First-principles data

crystal	symmetry	method	opposite-spin valence band edge below the VBM [eV]	energy of the other spin channel's band edge above the conduction band minimum [eV]
V3NaF10	C2/c	r2SCAN+U	3.26	1.32
CeNiV2O8	P-3m1	r2SCAN+U	0.39	0.01
UIn2I4Cl2	C2/m	r2SCAN+rVV10	0.60	0.86
Pa3Tl2Se8	C2/m	r2SCAN+rVV10	1.14	0.26
γ-MnO2	C2/m	r2SCAN+U	0.32	0.31
MnAm(SeO3)2Cl	P-1	r2SCAN+U	1.72	2.32
PuInPbBr6	P-31c	r2SCAN+U	0.23	1.62
VMnAgCl6	P-31c	r2SCAN+U	0.51	1.32
phosphophyllite (Zn2Fe(PO4)2·4H2O)	-	r2SCAN+U	1.30	0.07
Rb2KCmF6	P21/c	DFT-r2SCAN	2.74	0.15
GaEuRb2Si4O12	C2/c	DFT-r2SCAN	0.70	3.63
GdKRb2I6	C2	r2SCAN+rVV10	0.07	0.89
cryolite-type sodium hexafluorochromate(III)	-	r2SCAN+U	2.37	0.81
Cu3K2P4O12F4	P21/c	r2SCAN+U	0.17	0.20
RbCoFe2Br8	P1	r2SCAN+U+rVV10	0.40	1.11
BaCuBe2F8	C2/m	r2SCAN+U	0.58	3.20
Zn3MnCr8Se16	R3m	DFT-r2SCAN	0.34	0.03
Mn4CoO8	R-3m	r2SCAN+U	0.33	0.51
UCdKTe3	P21/m	r2SCAN+rVV10	1.54	0.31
Mn3F8	Cc	r2SCAN+U+rVV10	2.50	1.88
Pu3Cs4O10	P-1	r2SCAN+U	0.99	0.57
nickel phosphate	Cmce	r2SCAN+U	0.09	0.23
H6O2UF6	C2/m	r2SCAN+rVV10	4.44	0.60
MoHg3Se2F6	P-1	r2SCAN+U	1.58	0.02
Sn2MnF6	C2/c	r2SCAN+U	0.10	0.17
PaP2O6F2	P-3m1	r2SCAN+rVV10	3.64	0.31
CuAl(SO4)2Cl·14H2O	P-1	r2SCAN+U+rVV10	0.14	2.47
RuAgRbCl6	C2	r2SCAN+rVV10	0.32	1.42
KGd(SO4)2·H2O	P21/c	DFT-r2SCAN	0.01	1.46
UNiCaS3	Cmcm	DFT-r2SCAN	0.43	0.38
Np2ONS	P3m1	DFT-r2SCAN	2.06	0.36
IrNaKF6	P312	DFT-r2SCAN	0.29	2.75